With PBEsol, we obtain for Al3Co4Ta (No. 139) a total magnetic moment per atom of 0.26 μ_B/atom.
With HSE06, we obtain for the (110) surface of FeCo4Ni8 (C2/m) (9.5 Å film) (remark: doubtful: the cells may be in different spin or electronic states, so their differences needn't come from the stated change) a total magnetic moment per atom of 1.36 μ_B/atom.
Calculations on a NiCo2AgF8(100) slab (No. 65) (9.9 Å film) with HSE06 (remark: not the ground state) yield a total magnetic moment per atom of 0.75 μ_B/atom.
With PBEsol+SOC, we obtain for the (100) surface of CaPdMnGe2 (I-4m2) (4.1 Å film) a total magnetic moment per atom of 0.80 μ_B/atom.